Computed values

Compound	Space group	System	Method	Remark	Result	expt.
CuAu₂Ta	P4mm, #99	(110)-oriented surface, 8.1 Å thin film	PBEsol	-	theoretical band gap 0.00 eV	-
ZrSeTe	Cm, #8	two-dimensional (2D) nanosheet, thickness of 2 layers	LDA	-	density of states within about 0.2 eV of the Fermi level 0.211 states/eV per atom	-
Pt₄BaSi₄	I4/m, #87	(100)-oriented surface, 4.2 Å thin film	HSE06	-	density of states within about 0.2 eV of the Fermi level 0.432 states/eV per atom	-
Zn₃ZrY₂	P3̄m1, #164	neutral Y vacancy, supercell size: 36 atoms, reference: pure elements	BEEF-vdW	doubtful: it includes the strain energy of another functional's geometry	formation energy 1.85 eV	-
tetragonal scheelite BiVO4	I41/a	-	r2SCAN	-	lattice constant a 5.121 Å; lattice constant c 11.62 Å; density 7.059 g/cm³; mean distance to the nearest neighbour 1.841 Å; shortest distance between two atoms 1.723 Å	a = 5.147, c = 11.722 Å (tetragonal scheelite type); BiVO4 (pucherite, Pbcn): density 6.63 g/cm³ (calculated from unit cell, X-ray)
Al₉Cu₄Pt₂	R3, #146	neutral Al vacancy (site 5 of 5), supercell size: 30 atoms, reference: pure elements	r2SCAN+D3(BJ)	-	formation energy 1.52 eV	-
SnGeSi₄N₈	I4̄, #82	neutral Si antisite on the N site (next to 2 Si), periodic cell with 28 atoms	B3LYP	-	theoretical gap between filled and empty levels 1.479 eV; net spin moment of the cell 0.999 μB; largest spin moment on one atom 0.280 μB	-
ZnBa₄O	Cmcm, #63	-	r2SCAN	-	volume 44.8 Å³ per atom	-
alpha-elemental tin	-	substitutional Ir, 1 of 32 replaced	SevenNet-l3i5 (machine-learned potential)	-	substitution energy 1.29 eV	-
Al₃W	C2/m, #12	neutral H interstitial, periodic cell with 32 atoms	PBEsol	-	density of states within about 0.4 eV of the Fermi level 0.201 states/eV per atom	-
MgAg2SiTe4	I-42m	-	r2SCAN	-	mean electron effective mass 0.15 electron masses	-
Sc₅O₂	P1̄, #2	vanadium dopant on a Sc site (site 3 of 3), 1 of 20 replaced	r2SCAN	-	density of states within about 0.4 eV of the Fermi level 0.915 states/eV per atom	-